Simulation summary

LDA predicts that the (11-20) surface of BeZnS2 (beryllium zinc sulfide) (Cm) (film thickness 5.4 Å) (remark: doubtful: it includes the strain energy of another functional's geometry) has a specific surface energy of 0.71 J m-2. r2SCAN predicts that the (010) surface of HfNbTi2C4 (hafnium niobium titanium carbide) (Cm) (film thickness 6.3 Å) has a specific surface energy of 3.58 J m-2. r2SCAN gives the (11-20) surface of AgAl6 intermetallic (R-3m) (film thickness 5.7 Å) a specific surface energy of 0.98 J m-2. r2SCAN predicts that the (100) surface of Ac4CoCl5 (actinium cobalt chloride) (Immm) (film thickness 6.0 Å) has a specific surface energy of 0.53 J m-2. HSE06 gives the (11-20) surface of Cs5CuBi2 intermetallic (R-3m) (film thickness 12.9 Å) a specific surface energy of 0.19 J m-2. When Co (β (HCP), P63/mmc) is measured, the mean surface energy is 2.1 J/m². LDA (VWN) gives the (0001) surface of hcp Co (P63/mmc) (9.9 Å film) (remark: doubtful: it includes the strain energy of another functional's geometry) a specific surface energy of 2.78 J m-2. PET-OMAD-S (machine-learned potential) predicts that the (11-20) surface of La2AgIn3 intermetallic (P3m1) (film thickness 7.3 Å) (remark: doubtful: the cells may differ in a second way, such as a distortion that only some of them made, so their differences needn't come from the stated change) has a specific surface energy of 0.85 J m-2. PBEsol predicts that the (11-20) surface of Ni2AuSn4 intermetallic (R-3m) (film thickness 8.4 Å) has a specific surface energy of 0.99 J m-2. PBEsol predicts that the (110) surface of TiRhCoSn intermetallic (F-43m) (film thickness 8.7 Å) (remark: not the ground state) has a specific surface energy of 1.55 J m-2. PET-OMat-S (machine-learned potential) gives the (100) surface of SrB2C2 (P4/mbm) (10.8 Å film) a specific surface energy of 1.95 J m-2. r2SCAN+rVV10 predicts that the (10-10) surface of Ca3NiAl3Si2 (P-62m) (11.8 Å film) has a specific surface energy of 1.27 J m-2. MACE-MPA-0 (machine-learned potential) gives the (001) surface of NbRh8 intermetallic (I4/mmm) (film thickness 7.6 Å) a specific surface energy of 2.39 J m-2. r2SCAN predicts that the (010) surface of La2CuSi2 (C2/m) (6.3 Å film) has a specific surface energy of 1.32 J m-2. r2SCAN gives the (001) surface of K3WS4 (potassium tungsten sulfide) (I-43m) (film thickness 19.0 Å) a specific surface energy of 0.26 J m-2. LDA predicts that the (11-20) surface of SrAu2AgZn2 intermetallic (P-3m1) (film thickness 8.9 Å) (remark: doubtful: it includes the strain energy of another functional's geometry) has a specific surface energy of 1.36 J m-2. MEAM (force field) predicts that the (11-20) surface of CoCu (R-3m) (7.4 Å film) has a specific surface energy of 1.74 J m-2.